compound & space group & functional & total magnetic moment per atom [μB/atom] \\
\hline
TiCu$_2$Br$_6$ & C2/m & r2SCAN+rVV10 & 0.00 \\